First-principles data

Formula & Symmetry & System & Method & Remark & Result \\
\hline
orthorhombic F1 Ta2 & Fmmm & neutral F monovacancy (V$_{F}$), 36-atom simulation cell, Ta-rich chemical potentials & r2SCAN+rVV10 & doubtful: it includes the strain energy of another functional's geometry & formation energy 2.71 eV \\
monoclinic Ag1 C1 Li1 O3 & P2$_{1}$ & - & DFT (PBE) & - & mean electron effective mass 0.91 m_e \\
rhombohedral As1 B2 Sb1(11-20) & R3m & 7.1 Å thick layer & DFT-LDA & - & ionization energy 5.21 eV \\
alpha-cristobalite GeO2 & P41212 & (100) surface, 5.0 Å film & DFT (PBEsol) & - & ionization energy 8.42 eV \\
Al2NP & R3m & S substituting for P, under -1.5% of biaxial strain in the (0001) plane (on the ordered crystal's own axes), 1 in 7 & DFT (r2SCAN) & - & computed gap between filled and empty levels 0.000 eV \\
orthorhombic As2 Ga3 In1 Sb2 & Amm2 & neutral Sb on the As site (Sb$_{As}$), 32 atoms per supercell, pure elements as reference & SevenNet-l3i5 (machine-learned potential) & - & formation energy 0.36 eV \\
tetragonal ordered AlP$_{0.6}$As$_{0.4}$ & I-4m2 & neutral As monovacancy (V$_{As}$), supercell of 50 atoms & DFT (r2SCAN) & - & net spin moment of the cell 1 μB; largest spin moment on one atom 0.051 μB \\
cubic ordered ZnSe$_{0.75}$S$_{0.25}$ & P-43m & - & RPBE & - & volume 23.5 Å³/atom \\